Al-terminated θ-CuAl2(110) / 6 atomic planes of rock-salt TiN(001) / Al-terminated θ-CuAl2(110) junction, layers named in order from the bottom, domain matching 5:12:5 in surface cells, strain within 2.8%, close-packed rows offset in azimuth by 16° then 16° relative to the preceding layer; LAK + Landauer transport (remark: the same calculation in r2SCAN missed its lab check on sharp joins of pure metals; an idealized interface; may not be converged; a lower structure may exist); specific resistance: 3.48 fΩ m²; mean electron reflection probability: 75.3 %; Landauer conductance per area: 0.2162 ×10¹⁵ S/m²
Σ5 (110)/(7-10)[001] asymmetric tilt grain boundary in bcc Ta; PBEsol with spin–orbit coupling + Landauer transport (remark: the same calculation in r2SCAN missed its lab check; may depend on the cell's size); specific resistance: 0.778 fΩ m²; mean electron reflection probability (incident from the (110) grain): 57.3 %; mean electron reflection probability (incident from the (7-10) grain): 58.8 %; Landauer conductance per area: 0.7458 ×10¹⁵ S/m²
Σ25 (534)[11-2] symmetric tilt grain boundary in fcc Rh; r2SCAN + Landauer transport (remark: this method missed its lab check; may not be converged); specific resistance: 0.384 fΩ m²; mean electron reflection probability: 46.3 %; Landauer conductance per area: 1.206 ×10¹⁵ S/m²
FCC Ir (111)/BCC W (110) (4 atomic layers)/FCC Ir (111) stack, films in order from the bottom, supercell of 15/14/15 surface cells, strained ≤ 1.8% to match, close-packed rows of each film at 11° then 11° to those of the film below, no misorientation between the two leads; PBEsol with spin–orbit coupling + Landauer transport (remark: the same calculation in r2SCAN missed its lab check on sharp joins of pure metals; an idealized interface); specific resistance: 2.28 fΩ m²; mean electron reflection probability: 80.3 %; Landauer conductance per area: 0.3528 ×10¹⁵ S/m²
the antiphase boundary on (0 0 1) with displacement vector 1/2[1 0 0] in fluorite PtAl2; PBEsol + Landauer transport (remark: the same calculation in r2SCAN missed its lab check on pure metals' clean boundaries); specific resistance: 0.464 fΩ m²; mean electron reflection probability: 30.1 %; Landauer conductance per area: 0.6484 ×10¹⁵ S/m²
the (21-33) twin boundary in hcp Re; PBEsol with spin–orbit coupling + Landauer transport (remark: the same calculation in r2SCAN missed its lab check); specific resistance: 1.26 fΩ m²; mean electron reflection probability: 55.0 %; Landauer conductance per area: 0.4384 ×10¹⁵ S/m²
Σ25 (430)[001] symmetric tilt grain boundary in fluorite NiSi2; r2SCAN + Landauer transport (remark: this method missed its lab check on pure metals' clean boundaries; the boundary changed form in its last relaxation; may not be converged); specific resistance: 2.81 fΩ m²; mean electron reflection probability: 60.2 %; Landauer conductance per area: 0.2142 ×10¹⁵ S/m²
Σ83 (119)[1-10] symmetric tilt grain boundary in fcc Ag; PBEsol + Landauer transport (remark: the same calculation in r2SCAN missed its lab check; may include another fault beside the boundary; a lower structure may exist); specific resistance: 0.104 fΩ m²; mean electron reflection probability: 8.23 %; Landauer conductance per area: 0.7893 ×10¹⁵ S/m²
Σ5 (110)/(7-10)[001] asymmetric tilt grain boundary in bcc Mo; r2SCAN + Landauer transport (remark: this method missed its lab check); specific resistance: 1.06 fΩ m²; mean electron reflection probability (incident from the (110) grain): 54.4 %; mean electron reflection probability (incident from the (7-10) grain): 57.3 %; Landauer conductance per area: 0.5268 ×10¹⁵ S/m²
symmetric tilt boundary on the (22-41) plane of hcp hafnium, rotation axis [1-100]; PBEsol with spin–orbit coupling + Landauer transport (remark: the same calculation in r2SCAN missed its lab check; may depend on the cell's size); specific resistance: 1.18 fΩ m²; mean electron reflection probability: 37.5 %; Landauer conductance per area: 0.3177 ×10¹⁵ S/m²
the bcc W(110) / 7 Cl atoms per nm² / bcc W(110) junction, listed from the bottom up, close-packed rows parallel; r2SCAN + Landauer transport (remark: this method missed its lab check on sharp joins of pure metals; an idealized interface; a lower structure may exist); specific resistance: 1.53 fΩ m²; mean electron reflection probability: 55.0 %; Landauer conductance per area: 0.3600 ×10¹⁵ S/m²
bcc Ta(110) / MnP-type NiSi(010) junction, bottom-up sequence, lattice matching 11:3 (surface cells), largest strain 0.8%, in-plane rotation of close-packed rows 7° per successive crystal; PBEsol + Landauer transport (remark: the same calculation in r2SCAN missed its lab check on sharp joins of pure metals; an idealized interface; a lower structure may exist); specific resistance: 2.01 fΩ m²; mean electron reflection probability (incident from the lower Ta): 82.1 %; mean electron reflection probability (incident from the upper NiSi): 44.6 %; Landauer conductance per area: 0.3154 ×10¹⁵ S/m²
the (323) twin boundary in C11b MoSi2; r2SCAN + Landauer transport (remark: this method missed its lab check on pure metals' clean boundaries; sensitive to the cell, as the crystal has few channels); specific resistance: 20.3 fΩ m²; mean electron reflection probability: 71.4 %; Landauer conductance per area: 0.03527 ×10¹⁵ S/m²
(43-74) twin-matrix interface in HCP ruthenium; PBEsol + Landauer transport (remark: the same calculation in r2SCAN missed its lab check; a lower structure may exist); specific resistance: 0.563 fΩ m²; mean electron reflection probability: 47.0 %; Landauer conductance per area: 0.8354 ×10¹⁵ S/m²
95-degree asymmetric boundary joining the (-1 -1 0) and (-1 0 1) faces of two FeB-type TiSi grains; LAK + Landauer transport (remark: the same calculation in r2SCAN missed its lab check on pure metals' clean boundaries; may depend on the cell's size; may not be converged); specific resistance: 5.94 fΩ m²; mean electron reflection probability (incident from the (-1 -1 0) grain): 59.3 %; mean electron reflection probability (incident from the (-1 0 1) grain): 57.5 %; Landauer conductance per area: 0.09838 ×10¹⁵ S/m²
(22-45) TB in MoP (WC structure); PBEsol + Landauer transport (remark: the same calculation in r2SCAN missed its lab check on pure metals' clean boundaries); specific resistance: 1.88 fΩ m²; mean electron reflection probability: 57.8 %; Landauer conductance per area: 0.3073 ×10¹⁵ S/m²
Ti-terminated rock-salt TiN(111) / hcp Ru(0001) junction, bottom-up sequence, lattice matching 7:9 (surface cells), largest strain 1.2%, in-plane rotation of close-packed rows 19° per successive crystal; r2SCAN + Landauer transport (remark: this method missed its lab check on sharp joins of pure metals; an idealized interface); specific resistance: 0.965 fΩ m²; mean electron reflection probability (incident from the lower TiN): 54.0 %; mean electron reflection probability (incident from the upper Ru): 64.4 %; Landauer conductance per area: 0.6134 ×10¹⁵ S/m²
the fcc Cu(111) / 4 atomic planes of bcc Nb(110) / fcc Cu(111) junction, listed from the bottom up, matched at 14:10:14 surface cells, strained by up to 2.1%, each crystal's close-packed rows turned from the last one's by 9° then 9°, the two leads aligned; LAK + Landauer transport (remark: the same calculation in r2SCAN missed its lab check on sharp joins of pure metals; an idealized interface); specific resistance: 1.16 fΩ m²; mean electron reflection probability: 56.5 %; Landauer conductance per area: 0.4861 ×10¹⁵ S/m²
Σ33 (714)[11-2] symmetric tilt grain boundary in CsCl-type IrAl; LAK + Landauer transport (remark: the same calculation in r2SCAN missed its lab check on pure metals' clean boundaries; may not be converged); specific resistance: 9.04 fΩ m²; mean electron reflection probability: 71.9 %; Landauer conductance per area: 0.07947 ×10¹⁵ S/m²
hcp Ru(0001) interlayer of 2 atomic planes between fcc Cu(111) leads, films in order from the bottom, supercell of 13/12/13 surface cells, strained ≤ 1.8% to match, close-packed rows of each film at 16° then 16° to those of the film below, no misorientation between the two leads; PBEsol + Landauer transport (remark: the same calculation in r2SCAN missed its lab check on sharp joins of pure metals; an idealized interface); specific resistance: 0.491 fΩ m²; mean electron reflection probability: 35.3 %; Landauer conductance per area: 0.7188 ×10¹⁵ S/m²
Σ3 (11-1)/(-1-15)[1-10] asymmetric tilt grain boundary in rock-salt TaC; LAK + Landauer transport (remark: the same calculation in r2SCAN missed its lab check on pure metals' clean boundaries); specific resistance: 2.83 fΩ m²; mean electron reflection probability (incident from the (11-1) grain): 76.8 %; mean electron reflection probability (incident from the (-1-15) grain): 73.9 %; Landauer conductance per area: 0.2661 ×10¹⁵ S/m²
the Σ5 (310)[001] symmetric tilt grain boundary in bcc V; r2SCAN + Landauer transport (remark: this method missed its lab check; may be that of a magnetically ordered state, which other functionals don't give; may not be converged; its magnetic state is unsure); specific resistance: 0.711 fΩ m²; mean electron reflection probability: 60.6 %; Landauer conductance per area: 0.8526 ×10¹⁵ S/m²
the fcc Rh(111) / B20 CoSi(001) junction, listed from the bottom up, matched at 15:5 surface cells, strained by up to 1.6%, each crystal's close-packed rows turned from the last one's by 3°; r2SCAN + Landauer transport (remark: this method missed its lab check on sharp joins of pure metals; an idealized interface; sensitive to the cell, as the crystal has few channels); specific resistance: 22.5 fΩ m²; mean electron reflection probability (incident from the lower Rh): 98.5 %; mean electron reflection probability (incident from the upper CoSi): 47.9 %; Landauer conductance per area: 0.03256 ×10¹⁵ S/m²
Σ61 (650)[001] symmetric tilt grain boundary in fcc Cu; r2SCAN + Landauer transport (remark: this method missed its lab check; a lower structure may exist; may depend on the cell's size); specific resistance: 0.0509 fΩ m²; mean electron reflection probability: 5.63 %; Landauer conductance per area: 1.105 ×10¹⁵ S/m²
Li-rich antiphase boundary on (1 0 0) with displacement vector 1/2[1 -1 0] in L12 Al3Li; LAK + Landauer transport (remark: the same calculation in r2SCAN missed its lab check on pure metals' clean boundaries); specific resistance: 0.476 fΩ m²; mean electron reflection probability: 29.9 %; Landauer conductance per area: 0.6289 ×10¹⁵ S/m²
intrinsic stacking fault on (1 1 1) with displacement vector 1/6[1 1 -2] in fcc Ir; PBEsol with spin–orbit coupling + Landauer transport (remark: the same calculation in r2SCAN missed its lab check); specific resistance: 0.203 fΩ m²; mean electron reflection probability: 27.0 %; Landauer conductance per area: 1.325 ×10¹⁵ S/m²
junction of face-centered cubic rhodium (111) with RhAl(110) in the CsCl structure, stacking listed from the bottom, 10:5 coincidence supercell, up to 2.4% strain, close-packed rows aligned; r2SCAN + Landauer transport (remark: this method missed its lab check on sharp joins of pure metals; an idealized interface; it has moments that may be an artifact); specific resistance: 2.29 fΩ m²; mean electron reflection probability (incident from the lower Rh): 88.0 %; mean electron reflection probability (incident from the upper RhAl): 34.3 %; Landauer conductance per area: 0.2664 ×10¹⁵ S/m²
the Ti-terminated rock-salt TiN(111) / C54 TiSi2(001) junction, listed from the bottom up, matched at 7:3 surface cells, strained by up to 2.3%, each crystal's close-packed rows turned from the last one's by 18°, with a the shortest axis and c the longest; PBEsol + Landauer transport (remark: the same calculation in r2SCAN missed its lab check on sharp joins of pure metals; an idealized interface); specific resistance: 1.69 fΩ m²; mean electron reflection probability (incident from the lower TiN): 74.6 %; mean electron reflection probability (incident from the upper TiSi2): 38.7 %; Landauer conductance per area: 0.3362 ×10¹⁵ S/m²
fluorite-type CoSi2(111)/B (8.2 nm⁻²)/CoSi2(111) junction with both leads Si-terminated, from the lower lead upward, close-packed rows aligned, the leads mutually twinned; LAK + Landauer transport (remark: the same calculation in r2SCAN missed its lab check on sharp joins of pure metals; an idealized interface); specific resistance: 1.33 fΩ m²; mean electron reflection probability: 52.3 %; Landauer conductance per area: 0.3922 ×10¹⁵ S/m²
L12 Al3Sc(111) / CsCl-type RhAl(110) junction, bottom-up sequence, lattice matching 5:12 (surface cells), largest strain 1.5%, in-plane rotation of close-packed rows 19° per successive crystal; r2SCAN + Landauer transport (remark: this method missed its lab check on sharp joins of pure metals; an idealized interface); specific resistance: 3.61 fΩ m²; mean electron reflection probability (incident from the lower Al3Sc): 67.6 %; mean electron reflection probability (incident from the upper RhAl): 58.7 %; Landauer conductance per area: 0.1749 ×10¹⁵ S/m²
the hcp Ru(0001) / 7.3 F atoms per nm² / CsCl-type NiAl(110) junction, listed from the bottom up, matched at 13:7 surface cells, strained by up to 1.1%, close-packed rows parallel; LAK + Landauer transport (remark: the same calculation in r2SCAN missed its lab check on sharp joins of pure metals; an idealized interface; a lower structure may exist); specific resistance: 2.04 fΩ m²; mean electron reflection probability (incident from the lower Ru): 79.2 %; mean electron reflection probability (incident from the upper NiAl): 65.4 %; Landauer conductance per area: 0.3537 ×10¹⁵ S/m²
bcc Mo(110)/F (7.8 at./nm²)/fcc Cu(111) stack, bottom-up sequence, lattice matching 11:14 (surface cells), largest strain 1.7%, in-plane rotation of close-packed rows 4° per successive crystal; r2SCAN + Landauer transport (remark: this method missed its lab check on sharp joins of pure metals; an idealized interface); specific resistance: 1.97 fΩ m²; mean electron reflection probability (incident from the lower Mo): 69.5 %; mean electron reflection probability (incident from the upper Cu): 68.5 %; Landauer conductance per area: 0.3511 ×10¹⁵ S/m²